DFT results

At the SCAN level, rhombohedral HfSnPb$_{2}$O$_{6}$ (R3m) shows a CBM effective mass of 0.35 m_0.
According to PBE, tetragonal SnTiCa$_{2}$O$_{6}$ (I4/m) has a cell volume per atom of 12.2 Å³/atom.
According to PBE, monoclinic MnAgAsS$_{3}$ (Cc) (in the unit cell of AgHgAsS$_{3}$) has a magnetic moment of 0.83 μ_B/atom.
According to PBEsol, orthorhombic CdCl$_{2}$ (Pnnm) has a crystallographic density D$_{x}$ of 4.169 g/cc, a mean NN distance of 2.597 angstrom, a lattice parameter along the a axis of 5.964 angstrom, a b lattice parameter of 6.318 angstrom, a c of 3.875 angstrom and a mean Cd-site bond distance (CN = 6) of 2.623 angstrom. Experiment gives CdCl2 (hexagonal, R-3m) a density of 4.047 g/cm³ (298 K).